Compound; System; Theory; Remark; QTAIM charge of the attacked S center [e]; Bader charge of the leaving sulfur [e]; Partial charge (Bader) on the molecule's O [e]; net Bader charge on the transferring H [e]
amorphous-phase GeS₂; reaction S-S + H2O → S-OH + H-S of one molecule with one S-S bond, at one 2.05 Å bond picked as typical, with the attacked S bonded to 1 S and 1 Ge, and the leaving S to 1 S and 1 Ge at an angle of 101° to the bond, with the molecule beside it, before it reacts; r2SCAN+rVV10; a learned potential made the glass; -0.27; -0.32; -1.26; 0.60